First-principles data

When Nb₆PtAu (Pm-3) is calculated with r2SCAN, the second-order elastic constant C11 is 383 GPa, the second-order elastic constant C12 is 117 GPa and the second-order elastic constant C44 is 57.6 GPa.
We ran HSE06 on SrCaPdO₃ (C2/m) and found that its calculated E_g (direct) is 2.45 eV and its calculated band gap with SOC is 2.15 eV.
We ran r2SCAN+U on KPuF₄ (P4/mmm) and found that its maximum spin moment within an atomic sphere is 4.47 Bohr magnetons.
When La₂NiCu₅ (Cmcm) is calculated with r2SCAN, the 450 nm reflectance is 54 %, the 550 nm reflectance is 56 %, the 633 nm reflectance is 61 % and the 650 nm reflectance is 61 %.
When SrAuScSe₃ (Cmcm) is calculated with r2SCAN, the E above hull is 109 meV/atom, the E_coh per atom is 4.34 eV atom⁻¹, the crystal density is 6.52 g/cm3 and the ΔH_f (incl. SOC) is -1.536 eV atom⁻¹.
When Ca₃Ag₄Sn₂ (C2/m) is calculated with r2SCAN, the free-carrier plasma frequency is 3.81 eV, the rms Fermi velocity ⟨v_F²⟩^(1/2) is 4.97 ×10⁵ m/s, the figure of merit ρ_0λ is 18.3 ×10⁻¹⁶ Ω m², the lowest free-carrier plasma energy is 2.91 eV, the largest principal value of ω_p is 4.56 eV and the resistivity × MFP along the best axis is 12.9 ×10⁻¹⁶ Ω m².
When ScPSe4 (C2/m) is calculated with r2SCAN+rVV10, the average Sc Bader charge is 1.78 e, the average P Bader charge is 0.51 e and the average Se Bader charge is -0.57 e.
We ran r2SCAN on VCrC (P2₁2₁2) and found that its magnetization M is 0.00 μB per atom.
We ran r2SCAN on La₃YIn₂ (Pmc2₁) and found that its second-order elastic constant C11 is 61.2 GPa, its second-order elastic constant C12 is 38.3 GPa, its second-order elastic constant C13 is 25.4 GPa, its second-order elastic constant C22 is 80.8 GPa, its second-order elastic constant C23 is 21.0 GPa and its second-order elastic constant C33 is 74.5 GPa.
When Ti₃Te₅ (P-1) is calculated with r2SCAN+rVV10, the modulus of elasticity in shear is 33.1 GPa, the Young's modulus is 80.3 GPa, the Poisson ratio is 0.21, the crystal density is 6.26 g/cm3, the bulk modulus (K) is 46.3 GPa and the universal anisotropy index A^U is 0.34.
We ran r2SCAN on Zr4MnFe3 (P4/mmm) and found that its worst-axis ρ_0λ is 15.9 ×10⁻¹⁶ Ω m² and its transport spin polarization is 41 %.
When TiMo₅ (Cmmm) is calculated with r2SCAN, the modulus of elasticity in shear is 99.9 GPa, the Young's modulus is 264 GPa, the Poisson ratio is 0.32, the crystal density is 9.36 g/cm3, the bulk modulus (K) is 243 GPa and the universal anisotropy index A^U is 0.39.
When LiGaThCl₆ (P-31c) is calculated with r2SCAN+rVV10, the shortest Li–Cl bond length is 2.58 angstrom, the shortest Th–Cl bond length is 2.69 angstrom and the shortest Ga–Cl bond length is 2.97 angstrom.
When MnPd5In2 (Fmmm) is calculated with r2SCAN, the magnetization M is 0.00 μB per atom.
We ran r2SCAN on NbV₂Ir (Ama2) and found that its calculated band gap with SOC is 0.00 eV.
When Fe₂Pd₆Ga (Fmmm) is calculated with r2SCAN, the magnetization M is 0.89 μB per atom.
We ran r2SCAN+rVV10 shifted to the HSE06 gap on C14H14CuN2O6 (P-1) and found that its principal refractive index at 589 nm (37° from a) is 1.61, its principal refractive index at 589 nm (30° from b) is 1.64 and its refractive index n for 589 nm light polarised at 33° to the c axis is 1.71.
When C₂₂H₁₀Cl₂F₂O₄ (P2₁/c) is calculated with r2SCAN+rVV10, the n(C 2p) per atom summed over filled states is 2.6, the carbon 2p band centre (filled states only, valence band top at zero) is -4.71 eV, the n(H 1s) per atom summed over filled states is 0.7, the hydrogen 1s band centre (filled states only, valence band top at zero) is -5.44 eV, the n(O 2p) per atom summed over filled states is 4.5 and the oxygen 2p band centre (filled states only, valence band top at zero) is -3.83 eV.
We ran r2SCAN on Mg₆Ir₂Pt (P-3m1) and found that its width of the photon-energy range with hyperbolic dispersion is 0.00 eV and its absorptive part ε_2 of the interband dielectric function averaged from 800 to 2500 nm is 35.
We ran r2SCAN on Hf2GaN (R3m) and found that its modulus of the nitrogen nuclear quadrupole coupling e²Qq/h is 0.117 MHz and its highest nuclear quadrupole resonance frequency of nitrogen is 0.088 MHz.
We ran r2SCAN+rVV10 on C₂₁H₁₅BrO (P-1) and found that its principal EFG component V_zz at the O site is 17.5 ×10²¹ V/m², its oxygen electric field gradient (EFG) asymmetry parameter is 0.79, its modulus of the oxygen nuclear quadrupole coupling e²Qq/h is 10.8 MHz, its highest nuclear quadrupole resonance frequency of oxygen is 2.96 MHz, its principal EFG component V_zz at the Br site is 73.9 ×10²¹ V/m² and its bromine electric field gradient (EFG) asymmetry parameter is 0.04.
When La₂Mg₄PtAg (Amm2) is calculated with r2SCAN, the B_0 is 55 GPa.
When Fe2MnAl (P4/mmm) is calculated with r2SCAN, the μ_Mn is 3.57 Bohr magnetons.
When Bi2ZnNiO6 (P21/c) is calculated with r2SCAN+U, the partial DOS of Bi 6s states at E_F per eV and Bi atom is 0.084, the partial DOS of Bi 6p states at E_F per eV and Bi atom is 0.012, the partial DOS of Zn 3d states at E_F per eV and Zn atom is 0.008, the partial DOS of Ni 3d states at E_F per eV and Ni atom is 0.031 and the partial DOS of O 2p states at E_F per eV and O atom is 0.090.
When C₁₁H₁₄O₄ (P2₁) is calculated with r2SCAN+rVV10, the n(C 2p) per atom summed over filled states is 2.8, the carbon 2p band centre (filled states only, valence band top at zero) is -4.65 eV, the n(H 1s) per atom summed over filled states is 0.6, the hydrogen 1s band centre (filled states only, valence band top at zero) is -5.49 eV, the n(O 2p) per atom summed over filled states is 4.7 and the oxygen 2p band centre (filled states only, valence band top at zero) is -3.87 eV.
When Rb3CaNp2O9 (P3m1) is calculated with r2SCAN+U, the magnetization is 0.048 T.
When C10H20O2Si (P-1) is calculated with r2SCAN+rVV10, the second-order elastic constant C24 is 0.2 GPa, the second-order elastic constant C25 is 1.0 GPa, the second-order elastic constant C26 is 0.3 GPa, the second-order elastic constant C34 is 0.8 GPa, the second-order elastic constant C35 is -0.8 GPa and the second-order elastic constant C36 is -1.4 GPa.
When SrDy₂CuO₅ (Pnma) is calculated with r2SCAN, the non-4f contribution to the total magnetic moment is 0.00 μB per formula unit.
We ran r2SCAN on NiSn₄ (Fddd) and found that its CIELAB lightness L* is 85, its a* is 2, its CIELAB b* is -2 and its colour coordinate C* (CIELAB) is 3.
We ran r2SCAN on SrMg₃(CO₃)₄ (R32) and found that its second-order elastic constant C11 is 212 GPa, its second-order elastic constant C12 is 101 GPa, its second-order elastic constant C13 is 61.8 GPa, its second-order elastic constant C33 is 124 GPa, its second-order elastic constant C44 is 38.1 GPa and its second-order elastic constant C14 is 21.4 GPa.
When SrCu(SeO₄)₂ (P-1) is calculated with r2SCAN, the E above hull is 65 meV/atom, the E_coh per atom is 4.00 eV atom⁻¹ and the crystal density is 4.69 g/cm3.
We ran r2SCAN on Zr₈O₂N₃ (C2/m) and found that its n(Zr 4d) per atom summed over filled states is 2.7, its E_F-referenced center of mass of the occupied Zr 4d partial DOS is -2.42 eV, its n(O 2p) per atom summed over filled states is 4.8, its E_F-referenced center of mass of the occupied O 2p partial DOS is -6.97 eV, its n(N 2p) per atom summed over filled states is 4.1 and its E_F-referenced center of mass of the occupied N 2p partial DOS is -4.99 eV.